Ti<sub>2</sub>RhPtPb<sub>2</sub> (P-6m2), in the unit cell of Ti<sub>2</sub>RhPtAl<sub>2</sub> by DFT-HSE06 -> density of states within about 0.2 eV of the Fermi energy 0.452 states/eV per atom
LiIrIn<sub>2</sub> (Fm-3m) by DFT (LDA) -> density of states within about 0.2 eV of the Fermi energy 0.351 states/eV per atom, mean Fermi velocity ⟨v<sub>F</sub>⟩ 9.185 10⁵ m/s
anti-CdI2-type dititanium oxide, +2% [1-100] uniaxial strain by r2SCAN+D3(BJ)-ATM -> density of states within about 0.2 eV of the Fermi energy 0.319 states/eV per atom, mean Fermi velocity ⟨v<sub>F</sub>⟩ 4.208 10⁵ m/s, E<sub>strain</sub> 4.331 meV per atom, applied uniaxial stress (σ > 0 for tension) 5.830 GPa
NbMo<sub>3</sub> (P4/mmm) by TM -> density of states within about 0.2 eV of the Fermi energy 0.533 states/eV per atom
MgHfGa2 (P4/mmm) by DFT (LDA) -> density of states within about 0.2 eV of the Fermi energy 0.319 states/eV per atom, mean Fermi velocity ⟨v<sub>F</sub>⟩ 7.417 10⁵ m/s, VRH shear modulus G 65.33 GPa, polycrystalline Young's modulus (Hill) 161.9 GPa, elastic constant C<sub>11</sub> 175.5 GPa, elastic constant C<sub>12</sub> 52.55 GPa
CoNiAg (I4mm) by DFT (LDA) -> density of states within about 0.2 eV of the Fermi energy 0.965 states/eV per atom, mean Fermi velocity ⟨v<sub>F</sub>⟩ 2.729 10⁵ m/s, near-E<sub>F</sub> spin polarization -66.84 %, max. atomic spin moment m<sub>s</sub> 1.667 μ_B
WMoPtAl (F-43m) by HISS -> density of states within about 0.2 eV of the Fermi energy 0.528 states/eV per atom, mean Fermi velocity ⟨v<sub>F</sub>⟩ 4.798 10⁵ m/s, VRH shear modulus G 86.97 GPa, polycrystalline Young's modulus (Hill) 234.4 GPa, elastic constant C<sub>11</sub> 317.0 GPa, elastic constant C<sub>12</sub> 226.7 GPa
CoSi (cobalt monosilicide) (Immm) by DFT (LDA) -> density of states within about 0.2 eV of the Fermi energy 0.554 states/eV per atom, mean Fermi velocity ⟨v<sub>F</sub>⟩ 3.065 10⁵ m/s
Co3NiRu4 (Im-3m) by WC -> density of states within about 0.2 eV of the Fermi energy 1.808 states/eV per atom, near-E<sub>F</sub> spin polarization -46.33 %, max. atomic spin moment m<sub>s</sub> 1.442 μ_B
ordered Ru<sub>2</sub>Ge<sub>0.5</sub>Si<sub>0.5</sub> (P4/mmm), in the unit cell of Pt<sub>4</sub>GeSi by r2SCAN+SOC -> density of states within about 0.2 eV of the Fermi energy 1.358 states/eV per atom
TiAuZnAl (Pmmm) by DFT-PBEsol -> density of states within about 0.2 eV of the Fermi energy 0.549 states/eV per atom, mean Fermi velocity ⟨v<sub>F</sub>⟩ 4.471 10⁵ m/s, VRH shear modulus G 63.77 GPa, polycrystalline Young's modulus (Hill) 165.3 GPa, VRH Poisson's ratio 0.296, longitudinal sound velocity v<sub>l</sub> (polycrystalline) 4.914 km/s
In2B3As2Sb3 (R3m) by SG4 -> density of states within about 0.2 eV of the Fermi energy 0.202 states/eV per atom
HfRhSi<sub>2</sub> (Pmn2<sub>1</sub>) by DFT-HSE06 -> density of states within about 0.2 eV of the Fermi energy 0.293 states/eV per atom
B3AlP3As (Amm2) by WC -> density of states within about 0.2 eV of the Fermi energy 0.057 states/eV per atom
TaAu (P4/nmm), in the unit cell of TaPt by DFT-HSE06 -> density of states within about 0.2 eV of the Fermi energy 0.776 states/eV per atom, mean Fermi velocity ⟨v<sub>F</sub>⟩ 3.741 10⁵ m/s
Ti<sub>3</sub>W<sub>3</sub>Ge<sub>2</sub>Si (P-62m) by DFT (LDA) -> density of states within about 0.2 eV of the Fermi energy 0.829 states/eV per atom
YbOCl (ytterbium oxychloride) (R-3m), under an applied pressure of 6 GPa by LDA (VWN) -> density of states within about 0.2 eV of the Fermi energy 3.611 states/eV per atom
TiW<sub>2</sub> (Cmme) by DFT-PBEsol -> density of states within about 0.2 eV of the Fermi energy 1.077 states/eV per atom, unscreened plasma energy averaged over polarisation directions 5.348 eV, ρ × λ (directional average) 8.327 10⁻¹⁶ Ω m²
AuRhCu<sub>2</sub> (P4/mmm) by vdW-DF-cx -> density of states within about 0.2 eV of the Fermi energy 0.756 states/eV per atom, mean Fermi velocity ⟨v<sub>F</sub>⟩ 3.428 10⁵ m/s
Au<sub>3</sub>Cu<sub>5</sub> (Cmmm), under biaxial strain of -1.2% in the (001) plane by HISS+SOC -> density of states within about 0.2 eV of the Fermi energy 0.247 states/eV per atom, E<sub>strain</sub> 1.617 meV per atom, mean in-plane stress σ<sub>∥</sub> (positive = tensile) -1.692 GPa
L12 YPd<sub>3</sub> by DFT-HSE06 -> density of states within about 0.2 eV of the Fermi energy 0.234 states/eV per atom, mean Fermi velocity ⟨v<sub>F</sub>⟩ 8.021 10⁵ m/s
Sc<sub>4</sub>PAsBi<sub>2</sub> (P2/m), under an applied pressure of 1.5 GPa by HSEsol+SOC -> density of states within about 0.2 eV of the Fermi energy 0.191 states/eV per atom
Pd<sub>2</sub>Au<sub>2</sub>Zn (I4/mmm) by WC -> density of states within about 0.2 eV of the Fermi energy 0.269 states/eV per atom
NbNi<sub>4</sub> (I4/m) by DFT-HSE06 -> density of states within about 0.2 eV of the Fermi energy 0.562 states/eV per atom, VRH shear modulus G 75.52 GPa, polycrystalline Young's modulus (Hill) 203.5 GPa, elastic constant C<sub>11</sub> 303.2 GPa, elastic constant C<sub>12</sub> 168.6 GPa, elastic constant C<sub>13</sub> 191.2 GPa
SrAuAs (P-6m2) by MS-PBEl -> density of states within about 0.2 eV of the Fermi energy 0.253 states/eV per atom, mean Fermi velocity ⟨v<sub>F</sub>⟩ 3.776 10⁵ m/s
Ti<sub>3</sub>Pt<sub>4</sub> (I4/mmm), -0.8% [100] uniaxial strain by r2SCAN+SOC -> density of states within about 0.2 eV of the Fermi energy 0.714 states/eV per atom
Gd3AlC (Pm-3m), -3.6% biaxial strain in the (001) plane by DFT (LDA) -> density of states within about 0.2 eV of the Fermi energy 0.526 states/eV per atom, near-E<sub>F</sub> spin polarization -24.16 %, max. atomic spin moment m<sub>s</sub> 6.941 μ_B
Pd<sub>5</sub>Sn (C2/m), under biaxial strain of -1.5% in the (010) plane by r2SCAN+SOC -> density of states within about 0.2 eV of the Fermi energy 0.573 states/eV per atom
Pb<sub>2</sub>IrBiO<sub>6</sub> (R-3) by DFT-PBEsol -> density of states within about 0.2 eV of the Fermi energy 0.512 states/eV per atom, VRH shear modulus G 42.93 GPa, polycrystalline Young's modulus (Hill) 114.8 GPa, VRH Poisson's ratio 0.337, longitudinal sound velocity v<sub>l</sub> (polycrystalline) 4.066 km/s, v<sub>t</sub> (polycrystal) 2.015 km/s
hexagonal Sc<sub>3</sub>In (P6<sub>3</sub>/mmc) by HSE12s -> density of states within about 0.2 eV of the Fermi energy 1.313 states/eV per atom
MgZnAl (P-62m) by DFT-HSE06 -> density of states within about 0.2 eV of the Fermi energy 0.305 states/eV per atom
ZnPt<sub>2</sub>Ga (I4/mmm) by MS2 -> density of states within about 0.2 eV of the Fermi energy 0.218 states/eV per atom, mean Fermi velocity ⟨v<sub>F</sub>⟩ 10.90 10⁵ m/s